Simulation summary

Q: What does RPBE give for P substituting for Al at the (211) twin boundary in θ-CuAl2 (1.36 solute atoms per nm²) (remark: not checked against measurements; may include another fault beside the boundary)?
A: The most-stable-site segregation energy, bulk CuAl2 same-site reference, negative when bound is -0.29 eV.